## gaseous BCl2(hfac)⁻, doublet, anion of: dichloro(hexafluoroacetylacetonato)borane
ωB97X-D3(BJ) results
O-B-O angle: 112 degrees